gaseous CuC7H12N3 in the saturated vapor over solid Cu2(C7H12N3)2 (C7H12N3 has SMILES C1CN=C2[N-]CCCN2C1), molecular crystal, space group P21/c, 2 formula units per primitive cell by r²SCAN-D4//rev-vdW-DF2 (remark: the same calculation in rev-vdW-DF2 missed its lab check on differences between like compounds; melting and decomposition are ignored; this method overstates metal-organics' vapor pressures, on average over tenfold) -> mole fraction at the temperature giving a vapor pressure of 1 Torr 4.8e-15